formula & case & theory & remark & result \\
\hline
monolayer In$_{2}$Se$_{3}$ with the α-In$_{2}$Se$_{3}$-type structure & at +1% biaxial strain, in a form with sixfold metals and the middle anion moved along a lattice vector, on the polar form's lattice & LDA & not checked against measurements & energy relative to the polar phase 7.87 meV per 5-atom cell \\
one F atom replacing one O atom in a-InGaZnO$_{4}$ at a reduced density of 5.24 g/cm³ & at an O site originally bonded to Ga at 1.83 Å, Zn at 1.98 Å, In at 2.05 Å & DD-PBE0 & a learned potential made the glass; not checked against measurements; one site in one model & O vacancy filling energy relative to ½F$_{2}$ (q = 0 empty, q = +1 filled, E$_{F}$ at the CBM, negative if exothermic) -3.24 eV; O vacancy filling energy relative to ½F$_{2}$ (q = +2 empty, q = +1 filled, E$_{F}$ at the CBM, negative if exothermic) -5.44 eV \\
α-quartz SiO$_{2}$(0001) with a geminal silanol density of 9.7 nm⁻² & W atom (in C12H31N4W; bonded to 4 N, and to O of the surface) of reacted W(NtBu)2(NMe2)2 (turned into C12H31N4W (with H from the slab, on O)), coverage 0.70 per nm² & PBEsol ΔSCF on r2SCAN+rVV10 geometries & not checked against measurements; other products may be lower; less sure for a transition metal in a compound & core-level W 4f7/2 binding-energy shift (relative to W bonded to 4 N in gaseous W(NtBu)2(NMe2)2) 0.46 eV \\
amorphous-phase Ga$_{2}$O$_{3}$ & O atom (bonded to 3 Ga at 1.80 to 1.90 Å), defect-free, quenched sample 4 & HSE06 on r2SCAN geometries & such values missed their lab check; a learned potential made the glass & ¹⁷O quadrupolar coupling constant C_Q 5.11 MHz \\
gaseous AlMe(acac) & name: (acetylacetonato)(methyl)aluminium & PBE0-D3(BJ)//ωB97X-D3(BJ) & not checked against measurements; a ground state's spin is unsure & electron affinity E(optimized neutral) − E(optimized anion) 0.83 eV; anion VDE 1.15 eV \\
monoclinic ZrO$_{2}$($\bar{1}$11) hydroxylated to 4.5 bridged OH groups/nm² & N atom (in C12H33HfN4; bonded to 2 C and Hf; one of 2 alike) of reacted Hf(NEtMe)4 (turned into C12H33HfN4 (with H from the slab, on O and Zr)), coverage 0.75 per nm² & r2SCAN+rVV10 & other products may be lower & N–C bond length 1.46 Å; N–Hf bond length 2.09 Å; height along the surface normal, measured from the adsorbate-free slab's topmost heavy atom 3.5 Å \\
second transition state in the aqueous cleavage of the Si-O bond of Si(OSiH3)2(SiH3)-OSiH3 (a cluster model of silicon's native oxide) by HF & 3 further explicit waters, etchant at 1 mol/L, associative path; at this point: Si-O breaks and H transfer & B3LYP-D4/C-PCM & - & Si-O bond distance (bond to the leaving group) 1.887 Å; imag. freq. (abs. value) 339 1/cm \\
gaseous Sn(O2CH)2 & name: bis(formato)tin & binary-encounter-Bethe (BEB) theory on Hartree-Fock orbitals with an ωB97M-V threshold & not checked against measurements & total electron ionization (EI) cross-section maximum 11.8 Å²; incident electron energy at maximum ionization cross section 89 eV \\